Simulation summary

Compound; Symmetry; Case; Theory; Result
Ti3Nb2N5 (titanium niobium nitride); R-3m; -; DFT-PBEsol; bulk elastic modulus 313 GPa
InGaSeTe; Fmmm; +1.5% biaxial strain in the (001) plane; DFT-r2SCAN; "longest Ga bond length in the first coordination shell 2.658 angstrom; ε⊥ (normal to the (001) plane) -1.039 %"